DFT results

## wurtzite GaN (space group P63mc), Fe on Ga's site next to P on N's site, charge -1, spin 2, about Cs symmetry, nucleus: Fe with 3 N at 1.99 to 2.07 Å and 1 P at 2.25 Å, part of the defect and with the most spin
DD-PBE0 on HSE06 geometries results
net spin on the atom (in its Voronoi cell): 3.483 electrons

## low-density non-crystalline InGaZnO4 (mass density 5.24 g/cm³), O atom (neighbours Ga at 1.86 Å (which has 4 O), Zn at 1.99 Å (5 O), Zn at 2.06 Å (5 O), In at 2.34 Å (6 O)), defect-free, melt-quenched sample 5, broadened by 1 eV, energy scale aligned to the experimental peak of ZnO
LAK with a full core hole on r2SCAN geometries results
remark: not checked against measurements; a learned potential made the glass
peak cross-section of the O K-edge absorption (1st of 2 peaks): 1.07 Mb
peak cross-section of the O K-edge absorption (2nd of 2 peaks): 0.84 Mb

## substitutional gallium (Ga_Hf) near the interface in an amorphous HfO2-on-InGaZn4O7 stack, both layers amorphous, interface 1, depth 0.7 Å into a-HfO2, 5 oxygen neighbors
HISS results
remark: one site in one model; a metastable level in HSE06; involves a charge at which the stack's own anions bond to each other; the same calculation in HSE06 missed its lab check
transition level above valence band of amorphous InGaZn4O7 (+1/0): 2.09 eV

## Pca2₁ Hf0.5Zr0.5O2 with 3.12% Sr on cation sites, compensated by vacancies on 1.56% of O sites, film orientation (001), biaxial strain 0%, one Zr16Hf15SrO63 SQS, switching path: uniform, polar ↔ spacer layer swap
DFT-PBEsol results
remark: the same calculation in r2SCAN+rVV10 missed its lab check; real films switch at far lower fields
intrinsic coercive field from the path's steepest slope (forward): 11.4 MV/cm
intrinsic coercive field from the path's steepest slope (backward): 9.5 MV/cm